Computed values

1. PbI2 in P42/mnm, (001) surface, 7.1 Å film: HSE06@PBE electron affinity (EA) 3.76 eV
2. BiSb3Se6, neutral Bi-on-Sb antisite defect (site 1 of 3) in a sheet, supercell of 20 atoms: GGA-PBE electron affinity (EA) 4.83 eV
3. orthorhombic chromium vanadate (110) in Cmcm, slab thickness = 9.3 Å: GGA-PBE electron affinity (EA) 4.73 eV
4. Ga2Al3P2As3 (100) in Imm2, slab thickness = 6.0 Å: GGA-PBEsol electron affinity (EA) 5.14 eV
5. Li2GeO3 (lithium metagermanate) in Cmc21, (100) surface plane, slab thickness = 14.4 Å: WC electron affinity (EA) 2.35 eV
6. Ga3Al2As2Sb3 (11-20) in R3m, slab thickness = 4.3 Å: GGA-PBE electron affinity (EA) 3.78 eV
7. zinc-blende tin carbide (110), film thickness: 8.9 Å, termination: H: r²SCAN electron affinity (EA) 2.60 eV
8. ordered Ga0.6Al0.4As (010) in Cm, slab thickness = 6.0 Å: GGA-PBEsol electron affinity (EA) 4.99 eV
9. gamma-zinc chloride, 2D sheet, 5L: vdW-DF-cx electron affinity (EA) 3.75 eV
10. ordered Si0.5Ge0.5O2 (100) in P-421m, slab thickness = 6.5 Å: GGA-PBE electron affinity (EA) 5.59 eV
11. BaCdPF (100) in P4/nmm, slab thickness = 8.6 Å: BLYP electron affinity (EA) 1.82 eV
12. InSbSTe2 in R3m, 2D sheet, 3L: PBEsol+D3 (remark: doubtful) electron affinity (EA) 4.91 eV
13. rutile hafnium oxide (100), slab thickness = 4.9 Å: HSE06@PBE electron affinity (EA) 3.07 eV [measured: HfO2 (phase not stated): electron affinity 2.5 eV]
14. As4S3Se3 in Cm, sheet, 3 layers: r²SCAN+rVV10 (remark: doubtful) electron affinity (EA) 4.25 eV
15. RbAgHfTe3 (001) in P21/m, slab thickness = 10.0 Å: GGA-PBEsol electron affinity (EA) 4.28 eV
16. CdI2-type hafnium disulfide, 2D sheet, 1 ML: optB86b-vdW electron affinity (EA) 5.27 eV